Simulation summary

GaAuHf (11-20) surface (P-6m2), slab: large by r²SCAN → r2SCAN-calculated fluorine adsorption energy ΔE_F -2.252 eV
Al3Ac (10-10) surface (P63/mmc) by r²SCAN → r2SCAN-calculated fluorine adsorption energy ΔE_F -2.617 eV
Ti2ScN2 (103) surface (Immm) by r²SCAN → r2SCAN-calculated fluorine adsorption energy ΔE_F -2.782 eV
Nb6CoBa8O24 (0001) surface (P-3m1) by r²SCAN → r2SCAN-calculated fluorine adsorption energy ΔE_F 0.676 eV
TaScC (001) surface (Pmmn) by r²SCAN → r2SCAN-calculated fluorine adsorption energy ΔE_F -3.198 eV
NbBa2O4 (001) surface (I4/mmm), slab: large by r²SCAN → r2SCAN-calculated fluorine adsorption energy ΔE_F -2.794 eV
Nb2ZrC3 (Immm) by r²SCAN → r2SCAN-calculated fluorine adsorption energy ΔE_F -1.46 eV
CoMnAs (210) surface (Pnma) by r²SCAN → r2SCAN-calculated fluorine adsorption energy ΔE_F -1.144 eV
Zn2NiTi (110) surface (F-43m) by r²SCAN → r2SCAN-calculated fluorine adsorption energy ΔE_F -2.016 eV
Ta5HfC6 (111) surface (C2/m) by r²SCAN → r2SCAN-calculated fluorine adsorption energy ΔE_F -2.529 eV
TiHf2N3 (10-10) surface (P63/mmc), slab: large by r²SCAN → r2SCAN-calculated fluorine adsorption energy ΔE_F -2.962 eV
Ga5Co4Mn (001) surface (P4/mmm) by r²SCAN → r2SCAN-calculated fluorine adsorption energy ΔE_F -1.495 eV
CoCr9B6 (001) surface (I4/m), slab: large by r²SCAN → r2SCAN-calculated fluorine adsorption energy ΔE_F -1.932 eV
Ta4SrNa3O12 (001) surface (Amm2) by r²SCAN → r2SCAN-calculated fluorine adsorption energy ΔE_F -2.846 eV
Hf2CN (10-14) surface (R-3m), slab: large by r²SCAN → r2SCAN-calculated fluorine adsorption energy ΔE_F -2.033 eV
Hf3Zr2N4 (C2/m), (31-2) surface by r²SCAN → r2SCAN-calculated fluorine adsorption energy ΔE_F -2.44 eV
AlBeTa4 (100) surface (P4/mcc) by r²SCAN → r2SCAN-calculated fluorine adsorption energy ΔE_F -2.226 eV
Ti2HfAs (110) surface (P42/n), slab: large by r²SCAN → r2SCAN-calculated fluorine adsorption energy ΔE_F -2.802 eV
ordered Hf0.5Zr0.5N (10-14) surface (R-3m) by r²SCAN → r2SCAN-calculated fluorine adsorption energy ΔE_F -2.588 eV
Ga3ZnTi4 (Fmmm) by r²SCAN → r2SCAN-calculated fluorine adsorption energy ΔE_F -1.802 eV
Ga2Cu4Sr (I4/mcm) by r²SCAN (remark: −1.81 eV on another face) → r2SCAN-calculated fluorine adsorption energy ΔE_F -2.783 eV
Ti6CN3 (P21/m), (20-1) surface by r²SCAN → r2SCAN-calculated fluorine adsorption energy ΔE_F -2.782 eV
α-trititanium pentoxide (001) surface, slab: large by r²SCAN → r2SCAN-calculated fluorine adsorption energy ΔE_F -2.31 eV
NiTaB2 (Pnma) by r²SCAN → r2SCAN-calculated fluorine adsorption energy ΔE_F -1.638 eV
Fe3Zr2Si (11-20) surface (P63/mmc), slab: large by r²SCAN → r2SCAN-calculated fluorine adsorption energy ΔE_F -2.444 eV
AuRe2Ti3 (110) surface (P4/mmm), slab: large by r²SCAN → r2SCAN-calculated fluorine adsorption energy ΔE_F -2.118 eV
Zr8C7 (100) surface (Fm-3m), slab: large by r²SCAN → r2SCAN-calculated fluorine adsorption energy ΔE_F -2.883 eV
Co6Fe (107) surface (I4/mmm), slab: large by r²SCAN → r2SCAN-calculated fluorine adsorption energy ΔE_F -1.161 eV
Ti2GaN (P63/mmc), (10-10) surface by r²SCAN → r2SCAN-calculated fluorine adsorption energy ΔE_F -1.973 eV
Ta3AlN (Cmcm), (001) surface, slab: large by r²SCAN → r2SCAN-calculated fluorine adsorption energy ΔE_F -2.226 eV
Al2CaSi2 (0001) surface (P-3m1), slab: large by r²SCAN → r2SCAN-calculated fluorine adsorption energy ΔE_F -1.12 eV
GaAuZr (P-6m2) by r²SCAN → r2SCAN-calculated fluorine adsorption energy ΔE_F -3.05 eV